The reaction [C4H11O3Si]* + Ru(tmm)(CO)3 → [C4H11O3Si]Ru(tmm)(CO)2* + CO (Ru(tmm)(CO)3 = tricarbonyl(trimethylenemethane)ruthenium) at a full inhibitor layer of butyltrihydroxysilane (bound by Si(nBu)(OH)3 → SiC4H11O3* + H*; 2.8 per nm²) on amorphous SiO2 with a methylated surface, used as a model of SiOCH, having 2.8 Si-CH3 and 1.4 OH per square nanometer (1.45 nm² surface unit cell, gas-phase pressure of 10 Pa) was studied in transition-state theory on ωB97M-V//r²SCAN+rVV10 (remark: not checked against measurements; one patch of a glass that a learned potential made; the slab may have a lower form; with estimated vibrations), where its E_a,des of the gaseous product at 250 °C (Arrhenius) equals 0.11 eV and its 250 °C desorption rate constant of the gaseous product, as log10(k/s⁻¹) equals 12.9.